According to r2SCAN, As(S) (site 1 of 3) in CdBe3S3Se in P3m1 (1/12 substitution) has a substitution energy of 2.49 eV.
At the PET-OMat-S (machine-learned potential) level, a (001)-oriented palladium surface in Fm-3m (9.9 Å thick film) shows a surface energy γ of 1.48 J m-2. As measured, Pd (fcc, Fm-3m) has a mean surface energy of 2.1 J/m².
According to LDA, Cs2AgGaCl6 in P-3m1 has a compression modulus of 19 GPa.
According to PBEsol, ScAlCTe in R3m has a calculated lowest direct band-gap energy E_dir of 0.780 eV.
According to PBEsol, Ti4Si3Ge in Fmmm has a mean density of states in a window of roughly ±0.4 eV centred on E_F of 0.610 states/eV per atom.
According to WC, a (11-20)-oriented GaBP2 surface in P3m1 (3.5 Å thick film) has a calculated lowest direct band-gap energy E_dir of 1.296 eV.
At the HSE06 level, a (11-20)-oriented Ge3SSeTe surface in P3m1 (5.9 Å thick film) shows a calculated electronic band gap of 0.86 eV.
According to PBE, AlCo in P-6m2 has a mean density of states in a window of roughly ±0.2 eV centred on E_F of 0.642 states/eV per atom, a mean Fermi velocity ⟨v_F⟩ of 4.509 10⁵ m/s, a DOS spin polarization near E_F of -15.19 % and a largest on-site spin moment of 0.651 μ_B.
According to PBEsol, Si(As) (next to 4 Ga) in Ga5AlP3As3 in P1 (1/9 substitution) has a length of lattice vector a of 3.925 Å, a b of 7.858 Å, a cell length c of 8.774 Å, a doped-site bond distance d_avg, averaged over the 4 nearest neighbours of 2.368 Å and a ΔV/V (per-atom volumes) of -0.212 %.
At the GFN1-xTB (tight binding) level, N(S) (site 4 of 4) in TaW2MoS8 in P-6m2 (1/24 substitution) shows a mean density of states in a window of roughly ±0.4 eV centred on E_F of 0.230 states/eV per atom.
At the TPSS level, neutral Sb(In) in InSbNi2O6 in R3 (40-site supercell) (remark: not the ground state) shows a total spin magnetic moment of the cell of 16 μ_B and a largest on-site spin moment of 1.607 μ_B.
According to PBEsol, a (10-10)-oriented wurtzite magnesium monoxide surface (14.3 Å thick film) has a nearest-neighbor distance averaged over all atoms of 1.942 Å, a geometric slab thickness excluding atomic radii of 12.26 Å and a separation of the closest pair of atoms of 1.887 Å.
At the PBE level, neutral H(i) in ZrOSe in P4/nmm (relative to the pure elements, supercell of 24 atoms) (remark: doubtful: it includes the strain energy of another functional's geometry) shows an E_f of 2.04 eV.
At the PBE level, a 2D sheet of plumbous oxide shows an ionisation energy of 4.66 eV.
According to PBE, a (10-10)-oriented NaNbS2 surface in P63/mmc (14.8 Å thick film) has a work function Φ of 4.17 eV.
According to PBEsol, a (100)-oriented tetragonal zirconium(IV) oxide surface (8.9 Å thick film) has an ionisation energy of 5.14 eV.